First-principles data

N12 run on monoclinic Co₂Sc₂Si (C2/m), neutral silicon monovacancy, 35-atom cell, μ_i = μ_i(pure element) (remark: doubtful: it includes the strain energy of another functional's geometry) finished: E_f = 3.97 eV
TPSS run on Sn₂S₃, neutral tin monovacancy (6-fold site) in a sheet, 30-atom supercell, S-rich conditions (remark: doubtful: it includes the strain energy of another functional's geometry) finished: E_f = 1.49 eV
DFT-PBEsol run on Au6Ag5Ge (Immm) (remark: without LO-TO splitting) finished: highest phonon wavenumber at q = 0 (without LO–TO splitting) = 160 cm-1
TASK run on cubic GaCr₄AuS₈ (F-43m) (remark: not the ground state) finished: largest atomic spin magnetic moment = 3.352 μ_B
CHGNet 0.3.0 (machine-learned potential) run on rock salt SnTe(11-20) slab, 13.3 Å thick layer finished: surface energy per unit area = 0.10 J m⁻²
DFT (LDA) run on orthorhombic Ni₂SrSi(100) slab (Pmmn), 7.9 Å thick layer (remark: doubtful: it includes the strain energy of another functional's geometry) finished: surface energy per unit area = 1.51 J m⁻²
optB88-vdW run on monoclinic Y₄Ge₇ (P2₁), neutral germanium monovacancy (site 4 of 4), 44-atom supercell, Y-rich conditions (remark: doubtful: it includes the strain energy of another functional's geometry) finished: E_f = -1.30 eV
DFT-PBEsol run on hexagonal PdTiSi(10-10) slab (P-62m), 9.2 Å thick layer finished: surface energy per unit area = 2.34 J m⁻²